Calculated properties

[DFT-PBE] WVHf [Imma]: rigidity modulus = 54.9 GPa, modulus of elasticity in tension = 150 GPa
[DFT-r2SCAN] MoVCaO₆ [Cm]: rigidity modulus = 52 GPa, modulus of elasticity in tension = 133 GPa
[DFT-r2SCAN] BeBaO₂ [Cmce]: rigidity modulus = 38 GPa, modulus of elasticity in tension = 101 GPa
[DFT-r2SCAN] BeCoW₂Si₂ [Ama2]: rigidity modulus = 166 GPa, modulus of elasticity in tension = 415 GPa
[DFT-r2SCAN] BeCo₂Ge₂ [P-4c2]: rigidity modulus = 72 GPa, modulus of elasticity in tension = 188 GPa
[DFT-r2SCAN] Cd₂Pt₅GdK [R-3m]: rigidity modulus = 46 GPa, modulus of elasticity in tension = 122 GPa
[DFT-r2SCAN] BeB2C2 [Pnma]: rigidity modulus = 150 GPa, modulus of elasticity in tension = 357 GPa
[DFT-r2SCAN] TiPdGe [P-62m]: rigidity modulus = 65.8 GPa, modulus of elasticity in tension = 174 GPa